{"formula": "α-quartz SiO2(0001) with 9.7 geminal silanols per nm²", "case": "Si atom (bonded to 2 H, and to O of the surface) of intact adsorbed SiH2, coverage 0.70 per nm²", "xc": "PBEsol ΔSCF on r2SCAN+rVV10 geometries", "remark": "not checked against measurements", "Si 2p3/2 binding energy shift relative to Si bonded to 2 H in gas-phase SiH2 [eV]": -2.67}